Simulation summary

HSE06 on r2SCAN geometries run on amorphous InGaZnO4 (cooled at 270 K/ps), Ga atom (bonded to 4 O; 3.26 Å from the defect) at an O vacancy (charge +2; the missing O was bonded to 1 In and 3 Zn; nearest metals Zn at 1.9 Å, Zn at 2.1 Å, In at 2.6 Å, Zn at 2.9 Å and Ga at 3.3 Å) (remark: such values missed their lab check; a learned potential made the glass; includes a lasting rearrangement of the glass; the sign means little, as η is near 1) finished: nuclear quadrupole coupling constant C_Q of ⁷¹Ga = -16.4 MHz